r2SCAN gives Sb1 Ti1 V1 (P4/nmm, tetragonal) an energy of formation of -0.4 eV per atom.
r2SCAN gives Au2 Ga2 In1 (P6_3/mmc, hexagonal) a density of 10.68 g/cm³, an energy above competing phases of -18 meV/atom, a cohesive energy of 3.25 eV/atom and a states at Fermi level of 0.32 per eV per atom.